Task: estimate the HISS result for VWO5 in Amm2.
Answer: largest atomic spin magnetic moment 0.879 μB

Task: estimate the mTASK result for Pb3Bi2Se6 in R-3m.
Answer: calculated minimum direct energy gap 1.363 eV

Task: estimate the DFT (r2SCAN) result for RbPBr6 in C2/m (-1.5% biaxial strain in the (001) plane).
Answer: energy relative to the unstrained structure 0.713 meV atom⁻¹ and mean biaxial stress (tension positive) -0.228 GPa

Q: What does MACE-MPA-0+D3(BJ) (machine-learned potential) give for Sn3SiO8 in P3?
A: The average volume per atom is 21.5 A^3/atom.